Computed values

* KHF2 (R-3m): DD-r2SCANH theoretical band gap 13.30 eV